* Fr2MoOCl5 (I4mm, tetragonal): r²SCAN formation energy per atom -1.86 eV atom⁻¹
* galena (PbS) (Fm-3m), Ir substituting for Pb, 3.7% Ir: HSE06 calculated highest occupied to lowest unoccupied eigenvalue gap 0.000 eV
* MoIr3Al2 (P4/mmm), (110) surface, 4.1 Å film: PBEsol specific surface energy 2.79 J/m2
* Y2O2Te (I4/mmm, tetragonal): DD-RSH-CAM calculated largest spacing between adjacent energy levels near the Fermi level 1.948 eV, calculated highest occupied to lowest unoccupied eigenvalue gap 1.948 eV
* RbNdS2 (R-3m, rhombohedral): r²SCAN largest atomic spin magnetic moment 2.700 μB
* MnIrCoAl (F-43m, cubic), (110) slab, 4.1 Å thick: r²SCAN (remark: doubtful) specific surface energy 2.23 J/m2
* BaSrMgAs2 (Cmc2_1, orthorhombic), (100) slab, 9.0 Å thick: N12-SX calculated direct gap E_g,dir 1.165 eV
* MnW3B8 (Pm): SevenNet-l3i5 (machine-learned potential) formation energy per atom -0.38 eV atom⁻¹
* LaCoPdSb2 (P4/nmm, tetragonal), (110) slab, 6.8 Å thick: r²SCAN specific surface energy 1.03 J/m2
* IrB2 (Pmmn, orthorhombic): r²SCAN volume per atom 9.6 Å3/atom
* ZrSeHI (R3m, rhombohedral), free-standing 2D crystal, 1-layer: LDA (remark: doubtful) CBM depth below vacuum 2.74 eV
* cubic CaSiO3 perovskite (Pm-3m, cubic), substitutional rhodium impurity at the silicon site, 1 of 8 replaced: vdW-DF2 energy of substitution 6.34 eV
* Mo2W2PdPt7 (Pmm2, orthorhombic): r²SCAN density of states within about 0.4 eV of the Fermi energy 0.539 states/eV per atom, alloy formation enthalpy from the Pmmn parent compounds MoWPt4 and MoWPd4 -5.879 meV atom⁻¹
* NaAgC2 (P4/mmm), (110) surface, 15.8 Å film: HSE06 CBM depth below vacuum 3.46 eV
* Ag9Cu (Pmmm), neutral Ag vacancy (site 5 of 5), 40-atom cell, Cu-rich: MACE-MPA-0 (machine-learned potential) E_form 0.79 eV
* stannite Cu2ZnGeSe4 (I-42m, tetragonal), substitutional aluminum impurity at the copper site, 1 of 10 replaced: PBEsol energy of substitution -0.12 eV